Simulation summary

According to TASK, N on O's site near the interface of amorphous SiO2 on amorphous InGaZnO4 (model 2) (3.5 Å into the amorphous InGaZnO4 from interface 2) (remark: one site in one model; the glass itself may hold the carrier; includes a wider rearrangement of the stack; the same calculation in HSE06 missed its lab check) has a (+3/0) charge transition level above the VBM of amorphous InGaZnO4 of 0.40 eV.
At the HSE06 level, an O vacancy with 2 N in place of 2 O beside it near the interface of amorphous Al2O3 on amorphous InGaZnO4 (1.2 Å into the amorphous Al2O3 from interface 1) (remark: one site in one model; includes a wider rearrangement of the stack; an unsure charge correction; this method missed its lab check) shows a (+4/0) charge transition level above the VBM of amorphous InGaZnO4 of 1.58 eV.